Computed values

With PBEsol, we obtain for a neutral vacancy on the zirconium sublattice in C1 Hf3 N3 Zr1 (Pmm2, orthorhombic) (32-atom simulation cell, with respect to the elemental phases) a formation energy of 4.4 eV.